Computed values

## hexagonal close-packed iridium, (0001) biaxial strain, ε = -1%
GGA-PBE results
lowest zone-center optical phonon frequency (negative if imaginary): 118.0 cm-1

## ScInAl2N4 (space group P2/m), +2% biaxial strain in the (001) plane
GGA-PBE results
volume: 11 Å3/atom

## Al8P3As5 (space group Pm)
GFN1-xTB (tight binding) results
lowest zone-center optical phonon frequency (negative if imaginary): 41.90 cm-1

## In2PI (space group P-6m2)
rev-vdW-DF2 results
unit-cell edge length a: 4.211 Å
c-axis length: 19.69 Å
crystal density: 4.256 g cm⁻³
average nearest-neighbor distance ⟨d_NN⟩: 2.820 Å
min. I–1NN distance: 3.139 Å
d_max from I to its first coordination shell: 3.139 Å

## CaBAs (space group C2/m), ε_biax = -3.6% in the (001) plane, all other strains zero
r2SCAN meta-GGA results
average nearest-neighbor distance ⟨d_NN⟩: 2.226 Å
min. As–1NN distance: 2.465 Å
d_max from As to its first coordination shell: 2.594 Å

## Li4SbVO6 (space group C2)
GGA-PBE results
crystal density: 4.258 g cm⁻³
average nearest-neighbor distance ⟨d_NN⟩: 2.040 Å
unit-cell edge length a: 5.271 Å
lattice constant b: 8.987 Å
c-axis length: 5.208 Å
conventional unit cell angle β: 110.4 °

## Ag4In (space group Ccce)
TPSS results
calculated band-gap energy: 0.0 eV

## ZnAl (space group Fd-3m)
SCAN results
mean density of states in a window of roughly ±0.2 eV centred on E_F: 0.340 states/eV per atom
mean Fermi velocity ⟨v_F⟩: 13.75 10⁵ m/s

## LuGaO3 (space group I4/mcm), using the LuAlO3 cell parameters
GGA-PBE results
average nearest-neighbor distance ⟨d_NN⟩: 1.954 Å
⟨d_NN⟩ (Ga site, 6-fold coordination): 1.898 Å

## SnGeTe2 (space group P4mm)
r2SCAN+rVV10 results
mean density of states in a window of roughly ±0.2 eV centred on E_F: 0.340 states/eV per atom
mean Fermi velocity ⟨v_F⟩: 4.996 10⁵ m/s

## SnSi3Ge4 (space group Pmm2)
DFT-LDA results
calculated band-gap energy: 0.2 eV

## PVO4 (space group I41/a)
HSE06 hybrid DFT results
remark: doubtful
calculated band-gap energy: 2.0 eV